We ran DFT (r2SCAN) on Cu3Al2 (space group P-3m1) and found that its magnetic moment per atom is 0.00 Bohr magnetons per atom. When MgMn2(BO3)2 (space group P2_12_12) is calculated with r²SCAN+U, the magnetic moment per atom is 0.00 Bohr magnetons per atom.